DFT results

O vacancy with 2 added F atoms near the amorphous Al2O3/amorphous InGaZnO4 interface, z = 0.6 Å into amorphous Al2O3, with z = 0 at interface 1 by hybrid DFT (HSE06) (remark: one site in one model; a lower structure may be missing; includes a wider rearrangement of the stack; not checked against measurements) -> E_b (positive = bound) vs. 2 isolated interstitial F atoms 4.2 Å into a-Al2O3, E_F at the VBM of a-InGaZnO4 1.02 eV, E_b (positive = bound) vs. 2 isolated interstitial F atoms 4.2 Å into a-Al2O3, E_F at midgap of a-InGaZnO4 1.02 eV, binding energy relative to 2 separated F interstitials 4.2 Å deep in amorphous Al2O3 (positive for binding), with the Fermi level at the a-InGaZnO4 CBM 1.02 eV